| compound | space group | case | theory | remark | result | measured |
|---|---|---|---|---|---|---|
| Tl24Hg7BeBr40 (thallium mercury beryllium bromide) | #119 | - | HSEsol | - | net magnetization 0.00 μ_B/atom | - |
| Al2CuAsSe2(001) | #119 | - | r²SCAN+rVV10 | - | semilocal EA 3.61 eV; ionization potential (semilocal DFT) 4.83 eV | - |
| RbInH2 | Cmcm | neutral In vacancy | r²SCAN+rVV10 | - | ΔM_tot per vacancy 0.00 Bohr magnetons | - |
| Sr7Mg16CrO24 (strontium magnesium chromium oxide) | #8 | - | r2SCAN | the magnetic order is undecided | net magnetization 0.08 μ_B/atom | - |
| ZrTeS | #164 | - | HSE06 | - | computed band-gap energy 0.00 eV | - |
| HgBeSe2 (mercury beryllium selenide) | #115 | (100) surface plane | r²SCAN+rVV10 | - | E_surf 0.43 J/m² | - |
| Zn3Sr2As2O2(105) | #139 | - | band alignment in G0W0 (on r²SCAN's bands) | - | G₀W₀ ionization energy (IE) of the lowest-energy facet 4.60 eV; electron affinity from one-shot GW 2.89 eV | - |
| perovskite lanthanum yttriate | - | - | r2SCAN | - | mass per unit volume 6.00 g/cm3; energy relative to competing phases 16 meV per atom; cohesion energy 7.08 eV/atom | - |
| NdCoAl4 intermetallic | #51 | - | r2SCAN | - | mass per unit volume 4.91 g/cm3; energy relative to competing phases -2 meV per atom; electronic DOS g(EF) 0.25 per eV per atom | - |
| hexagonal GST225 | #164 | - | r²SCAN+rVV10 | - | heat of formation -0.07 eV/atom | formation enthalpy = -96.16 kJ/mol, or -0.1107 eV/atom (layered tetradymite-like, 298 K, silver-saturated, extrapolated from 455-505 K, EMF of galvanic cells) |
| ZrTi12Sn3O32 (zirconium titanium tin oxide) | #5 | (21-1) surface plane | r2SCAN | - | E_surf 1.24 J/m² | - |
| Y4N2Te2S | C2/m | - | derived from HSE06, and from the study of doping limits (r²SCAN+rVV10, against HSE06's band edges) | - | energy difference between the n-type and p-type doping limits 2.04 eV | - |
| Ag4SnTe5 (silver tin telluride) | #82 | - | r²SCAN+rVV10 | - | mass per unit volume 6.22 g/cm3; energy relative to competing phases 73 meV per atom; cohesion energy 2.91 eV/atom; electronic DOS g(EF) 0.53 per eV per atom | - |
| LaIr2O6 (lanthanum iridium oxide) | #162 | - | HSE06 | - | computed Eg (direct) 0.81 eV | - |
| As2Te2Se | R-3m | Ge on Se's site | the study of a defect (r²SCAN+rVV10, against HSE06's band edges) | - | mid-gap defect formation energy in the most favourable chemical-potential limit 1.45 eV | - |
| BaBi3 intermetallic | #12 | - | r2SCAN | - | mass per unit volume 8.27 g/cm3; energy relative to competing phases 18 meV per atom; cohesion energy 2.80 eV/atom; electronic DOS g(EF) 0.21 per eV per atom | - |
| ordered Mg0.25Cd0.5Zn0.25Te | #82 | - | HSE06 | - | computed Eg (direct) 2.04 eV; computed electronic band gap Eg with SOC included 1.74 eV | - |
| TiNb7 intermetallic | #139 | - | r2SCAN | - | net magnetization 0.00 μ_B/atom | - |
| EuGaSi (europium gallium silicide) | #187 | - | r2SCAN | - | net magnetization 0.00 μ_B/atom | - |
| mcbirneyite (copper(II) orthovanadate) | - | - | r²SCAN+U+rVV10 | - | net magnetization 0.00 μ_B/atom | - |
| Hf2Rh3In2 | R-3m | - | r2SCAN | - | mass per unit volume 11.45 g/cm3; energy relative to competing phases -2 meV per atom; cohesion energy 5.64 eV/atom; electronic DOS g(EF) 0.26 per eV per atom | - |
| MnRuSn4 intermetallic | #97 | - | r2SCAN | the magnetic order is undecided | net magnetization 0.56 μ_B/atom | - |
| Pr3GaO6 | Cmc21 | neutral O vacancy, O-rich | r²SCAN+rVV10 | - | energy of formation 5.13 eV | - |
| SrTi8Sn15O32 (strontium titanium tin oxide) | #8 | - | r²SCANh | - | net magnetization 0.00 μ_B/atom | - |